We ran DFT (r2SCAN) on tetragonal Ti2ReGa5 in #123 and found that its theoretical band gap is 0.00 eV.
We ran hybrid DFT (HSE06) on monoclinic Na2Si6O13 in #14 and found that its theoretical band gap is 6.71 eV.
We ran hybrid DFT (HSE06) on Ca2TeS in R-3m and found that its theoretical band gap is 2.14 eV.
When monoclinic Li3CuHgZnSnSiS8 in #3 is calculated with DD-r²SCANH with spin-orbit coupling, the theoretical band gap is 2.86 eV.
When rhombohedral SrPtF6 in #148 is calculated with r²SCAN0, the theoretical band gap is 6.33 eV.
We ran r²SCANh on monoclinic MgAu2P2S6 in #5 and found that its theoretical band gap is 2.64 eV.
We ran r²SCANh on orthorhombic BaThAlP3 in #62 and found that its theoretical band gap is 0.97 eV.
When monoclinic MnCr6Hf4VO32 in #8 is calculated with r²SCAN+rVV10, the theoretical band gap is 1.00 eV.